With transition-state theory on RPBE with r2SCAN+rVV10's prefactor, we obtain for isolated Ni(ads) at step B (triangular microfacet) of Au(111) (remark: the same calculation in r2SCAN+rVV10 missed its lab check on barriers; the adatom is metastable, as it's lower once it enters or rearranges the surface) a k_hop,down per path (T = 25 °C) of 19000 s⁻¹, a k_hop,down per path (T = 100 °C) of 880000 s⁻¹, a k_hop,down per path (T = 250 °C) of 6.7e+07 s⁻¹ and a k_hop,down per path (T = 400 °C) of 7.4e+08 s⁻¹.